Calculated properties

crystal & symmetry & case & method & remark & result \\
\hline
SrRhAs & P213 & (001) surface, 9.7 Å film & optB88-vdW & - & work function 3.6 eV \\
ClSbSe & P2$_{1}$/m & - & rVV10 & - & mean electron effective mass 0.28 m_e \\
Cd6SSe3Te2 & Pm & Bi substituting for Te (site 1 of 2), 1 in 8 & r²SCAN+D3(BJ) & doubtful: it includes the strain energy of another functional's geometry & substitution energy 2.1 eV \\
H$_{6}$Mg$_{2}$Ru & Fm$\bar{3}$m & neutral V$_\text{Ru}$, 72-atom cell & DSH & doubtful & computed widest gap near the Fermi level 2.048 eV \\
Sr6PdNi & P-31c & Pt substituting for Pd, 1 in 4 & r²SCAN+rVV10 & doubtful & net spin moment of the cell 0.000 μB \\
MgMn$_{2}$O$_{8}$ & P$\bar{3}$m1 & freestanding sheet, 3 layers & rVV10 & doubtful & hole mass (harmonic mean over directions) 2.169 m_e \\
O$_{4}$VW & Pbcn & (010) surface plane, 11.0 Å film & HSE & not the ground state; doubtful: it includes the strain energy of another functional's geometry & surface energy 0.9 J/m2 \\
HoO$_{4}$P & - & (110) thin film, about 10 Å thick, with S for the outermost O & r²SCAN & - & computed band gap 0.6 eV \\
Cd$_{5}$PbS$_{3}$Se$_{3}$ & Cm & neutral V$_\text{Se}$ (site 3 of 3), 36-atom cell & HSE & - & computed widest gap near the Fermi level 1.628 eV; computed gap between filled and empty levels 1.628 eV \\
NpSi$_{2}$ & C2/c & - & HSE & - & density of states within about 0.4 eV of the Fermi level 0.465 states/eV per atom; largest spin moment on one atom 3.565 μB \\
Mg$_{4}$ScSe$_{5}$ & I4/mmm & Cd$_\text{Mg}$ (site 2 of 2), 1 in 20 & DFT-LDA & - & density of states within about 0.4 eV of the Fermi level 0.254 states/eV per atom \\
CsSeTeTi & Cc & - & HSE & - & net magnetic moment 0.2 μB/atom \\